Within ωB97X-D3(BJ), the exit-channel complex of the gas-phase Rh(CH2CHCH2)3 + GeH4 → RhH(CH2CHCH2)2 + GeH3CH2CHCH2 ligand exchange (singlet spin state) is found to have a germanium–carbon distance for the bond that the reaction forms of 1.96 Å and a Mayer bond order of the new Ge–C bond made by the reaction of 1.00.
Within ωB97X-D3(BJ), the transition state of the gas-phase ligand exchange Pt(CH2CHCH2)2 + GeH4 → PtH(CH2CHCH2) + GeH3CH2CHCH2 (singlet path, step 2 of 2) is found to have a germanium–carbon distance for the bond that the reaction forms of 2.27 Å and a Mayer bond order of the new Ge–C bond made by the reaction of 0.70.
the transition state of the gas-phase ligand exchange Si(CH3)3(N(CH3)2) + GeH4 → SiH(CH3)2(N(CH3)2) + GeH3CH3 (reaction path with 2S+1 = 1) was studied in ωB97X-D3(BJ), where its interatomic distance R(Ge-C) of the incipient bond equals 2.33 Å and its Mayer bond order (MBO) of the Ge–C bond being formed equals 0.48.